Computed values

Task: estimate the r²SCAN result for Pt incorporated on the Mg sublattice (6-fold site) in ordered inverse spinel magnesium orthotitanate (1 out of 8).
Answer: substitution energy E_sub 7.10 eV

Task: estimate the r²SCAN result for Ni substituting for Ir in a sheet of IrSF (1 in 12).
Answer: substitution energy E_sub -0.22 eV

Q: What does HSE06 give for Na substituting for Zr (12-fold site) in Zr5Te4 [I4/m] (1 in 15) (remark: doubtful: it includes the strain energy of another functional's geometry)?
A: The substitution energy E_sub is 1.77 eV.

Q: What does LDA give for W incorporated on the Si sublattice in chalcopyrite magnesium silicon phosphide [I4̄2d] (1 out of 10) (remark: doubtful: it includes the strain energy of another functional's geometry)?
A: The substitution energy E_sub is 2.39 eV.

Q: What does HSE06+D3(BJ) give for Sb substituting for Te in 1T-SiTe2 [P-3m1] (1 in 36) (remark: doubtful)?
A: The substitution energy E_sub is 0.79 eV.

Task: estimate the PET-OMat-S (machine-learned potential) result for Mg incorporated on the Pd sublattice (next to 5 Pd and 5 Ti) in Ti-Pd compound Ti₃Pd₅ [P4/mmm] (1 out of 20).
Answer: substitution energy E_sub 0.48 eV

Task: estimate the SevenNet-l3i5 (machine-learned potential) result for Cd incorporated on the In sublattice (site 2 of 4) in ordered In₀.₅Al₀.₅P₀.₃₇₅As₀.₆₂₅ [Cm] (1 out of 8).
Answer: substitution energy E_sub 0.20 eV

Q: What does WC give for Zr incorporated on the Sc sublattice in ScO₂ (scandium dioxide) [C2/m] (1 out of 8) (remark: doubtful: it includes the strain energy of another functional's geometry)?
A: The substitution energy E_sub is 0.77 eV.

Q: What does PBEsol give for Mo substituting for Pt in PtIn2 [Fm-3m] (1 in 8) (remark: doubtful)?
A: The substitution energy E_sub is 3.39 eV.

Q: What does LDA give for Sn incorporated on the Hf sublattice (site 5 of 5) in ordered HfSe₁.₄Te₀.₆ [P3m1] (1 out of 15) (remark: doubtful: it includes the strain energy of another functional's geometry)?
A: The substitution energy E_sub is 3.09 eV.

Q: What does PBEsol give for Ga incorporated on the Cd sublattice in Cd2 H2 O6 S1 [C2/c] (1 out of 8)?
A: The substitution energy E_sub is 0.59 eV.

Task: estimate the PBEsol result for Nb substituting for W in Y2WO6 [P42/mnm] (1 in 4) (remark: doubtful).
Answer: substitution energy E_sub 0.21 eV

Q: What does r²SCAN+SOC give for Sn incorporated on the Pd sublattice (site 1 of 2) in α-NbPd₃ (1 out of 27)?
A: The substitution energy E_sub is 0.23 eV.

Task: estimate the PBEsol result for As incorporated on the O sublattice (site 1 of 5) in barium titanium tin oxide Ba₂TiSnO₆ [Pmm2] (1 out of 24).
Answer: substitution energy E_sub 7.92 eV

Q: What does r²SCAN+rVV10 give for In incorporated on the Cd sublattice (site 2 of 3) in ordered Cd₀.₅Zn₀.₅Te [C2] (1 out of 9) (remark: doubtful)?
A: The substitution energy E_sub is 1.16 eV.

Task: estimate the vdW-DF-cx result for Cu substituting for Zn (6-fold site) in Ca3PtZn8 [R-3m] (1 in 32) (remark: doubtful: it includes the strain energy of another functional's geometry).
Answer: substitution energy E_sub -0.03 eV